{"compound": "monoclinic In2Te2S(010)", "space_group": "No. 9", "method": "r2SCAN meta-GGA", "IP [eV]": 5.6}
{"compound": "monoclinic barium lead oxide Ba2Pb3O8", "space_group": "No. 12", "method": "PBEsol, with the gap widened to HSE06's", "optical dielectric constant ε∞ with the gap opened to match HSE06": 4.0, "static dielectric constant with the band gap corrected to the HSE06 value": 12.3}
{"compound": "rhombohedral hafnium tin oxide HfSnO3", "space_group": "No. 148", "method": "strained cells' levels (r²SCAN, without spin-orbit coupling)", "deformation potential E_def of the valence band [eV]": 2.7}
{"compound": "rhombohedral Sc3Rh4Hg intermetallic", "space_group": "No. 166", "system": "(01-15) face", "method": "r2SCAN meta-GGA", "surface energy σ [J m-2]": 1.8}
{"compound": "YGe3", "space_group": "Cmcm", "method": "GGA-PBEsol", "shear modulus [GPa]": 57, "tensile modulus [GPa]": 139}
{"compound": "InGa3Se4", "space_group": "P63mc", "method": "r²SCAN+rVV10", "shear modulus [GPa]": 18, "tensile modulus [GPa]": 46}
{"compound": "orthorhombic sodium monophosphide", "space_group": "No. 19", "method": "HSE06 hybrid DFT", "theoretical minimum vertical gap between the valence and conduction bands [eV]": 1.59}
{"compound": "LiCl", "space_group": "P63mc", "method": "Kwant, on bands from HSE06 with spin-orbit coupling", "remark": "or less", "J_peak (forward tunnelling) [log₁₀ of A/cm²]": -6, "tunnelling current at a reverse bias of 0.3 V [log₁₀ of A/cm²]": -6}
{"compound": "tetragonal strontium zinc chloride SrZnCl4", "space_group": "No. 88", "method": "Boltzmann equation in r²SCAN", "relative coherence contribution to the lattice thermal conductivity at 300 K (r2SCAN) [%]": 17.4, "highest-to-lowest directional ratio of lattice thermal conductivity κl at 300 K obtained by solving the BTE with r2SCAN force constants": 1.25, "lowest principal lattice thermal conductivity at 300 K from the phonon Boltzmann equation with r2SCAN force constants [W m-1 K-1]": 1.19, "r2SCAN average phonon linewidth-to-frequency ratio at 300 K [%]": 3.8, "mean κ_lat at T = 300 K obtained by solving the phonon Boltzmann equation with r2SCAN force constants [W m-1 K-1]": 1.39}
{"compound": "Ti3B4", "space_group": "Immm", "method": "r2SCAN meta-GGA", "Fermi velocity (RMS average) [10⁵ m/s]": 4.49, "a-axis plasma energy ħω_p [eV]": 5.16, "ωp,b [eV]": 3.43, "plasma frequency for light polarized along c [eV]": 3.19}
{"compound": "triclinic BaBS3", "space_group": "No. 1", "method": "r²SCAN+rVV10", "mass density [g/cc]": 3.24, "ΔE vs. competing phases [meV/atom]": 53, "energy of cohesion [eV/atom]": 4.82}
{"compound": "rhombohedral magnesium manganese oxide MgMnO3", "space_group": "No. 148", "method": "Boltzmann equation in r²SCAN", "remark": "without scattering by spins", "ratio of the largest to the smallest principal lattice thermal conductivity at 300 K calculated with r2SCAN": 1.26, "minimum over directions of the r2SCAN lattice thermal conductivity (LTC) at 300 K [W m-1 K-1]": 17.63, "mean κ_lat at T = 300 K obtained by solving the phonon Boltzmann equation with r2SCAN force constants [W m-1 K-1]": 20.72}
{"compound": "trigonal Sb3TeSe2", "space_group": "No. 164", "method": "r²SCAN+D4", "volume [Å3/atom]": 30}
{"compound": "skutterudite Ir2Sn3Se3", "method": "r2SCAN meta-GGA", "bulk modulus B0 [GPa]": 104}
{"compound": "monoclinic TaMgLaCaO6", "space_group": "No. 7", "method": "Boltzmann equation in r²SCAN", "fractional contribution of intermode tunnelling to κph at T = 300 K from the phonon Boltzmann equation in r2SCAN [%]": 14.34, "highest-to-lowest directional ratio of lattice thermal conductivity κl at 300 K obtained by solving the BTE with r2SCAN force constants": 1.24, "lowest principal lattice thermal conductivity at 300 K from the phonon Boltzmann equation with r2SCAN force constants [W m-1 K-1]": 2.98, "average phonon linewidth-to-frequency ratio at 300 K from the Boltzmann transport equation with r2SCAN [%]": 2.66, "isotropic average of the lattice thermal conductivity at 300 K at the r2SCAN level [W m-1 K-1]": 3.37}
{"compound": "tetragonal Sc2Mg2Zn intermetallic", "space_group": "No. 139", "method": "Meep, on r²SCAN+rVV10", "ER of the wire-grid polarizer (WGP) at 248 nm [dB]": 22.0, "248 nm transmittance as a wire-grid polarizer [%]": 44}
{"compound": "trigonal potassium aluminium molybdate(0001)", "space_group": "No. 164", "method": "r2SCAN meta-GGA", "surface energy σ [J m-2]": 0.2}
{"compound": "orthorhombic Ba3Rh3Tl intermetallic", "space_group": "No. 63", "method": "r2SCAN meta-GGA", "magnetic moment per atom [μB/atom]": 0.0}
{"compound": "orthorhombic cadmium zinc selenide Cd2ZnSe3", "space_group": "No. 44", "method": "r²SCAN+rVV10", "magnetic moment per atom [μB/atom]": 0.0}
{"compound": "monoclinic CsAsOF4", "space_group": "No. 14", "method": "r²SCAN+rVV10", "magnetic moment per atom [μB/atom]": 0.0}
{"compound": "monoclinic yttrium uranium oxide Y3U2O10(111)", "space_group": "No. 12", "method": "r2SCAN meta-GGA", "electron work function [eV]": 4.8}
{"compound": "2H-SnS2", "space_group": "P-3m1", "system": "temperature: 300, mass of: S, mass: 79.0", "method": "Boltzmann equation in r²SCAN+rVV10, with S's mass set to 79", "directionally averaged κL at 300 K from the r2SCAN phonon BTE with one element's mass altered [W m-1 K-1]": 9.47, "maximum directional κL at 300 K from the r2SCAN phonon Boltzmann transport equation with one element's mass modified [W m-1 K-1]": 13.33, "r2SCAN BTE phonon thermal conductivity κph in the direction of poorest heat conduction at 300 K, with one element assigned a different mass [W m-1 K-1]": 1.74, "lattice thermal conductivity anisotropy κ_max/κ_min at 300 K with one element's mass changed (BTE, r2SCAN)": 7.64, "orientationally averaged lattice thermal conductivity κl at 300 K with monoisotopic elements and mass substitution on one species (Peierls–Boltzmann equation, r2SCAN) [W m-1 K-1]": 9.60, "mean relative phonon linewidth at 300 K (BTE, r2SCAN, one element's mass changed) [%]": 1.29}
{"compound": "wurtzite-stannite CdLi2GeS4", "method": "the Wannier-Mott model (on r²SCAN's masses and permittivity)", "remark": "by the Wannier-Mott model", "theoretical excitonic binding energy entering the optical bandgap [eV]": 0.14}
{"compound": "orthorhombic BaSiN2", "space_group": "No. 64", "method": "HSE06 hybrid DFT", "formation enthalpy [eV/atom]": -1.2}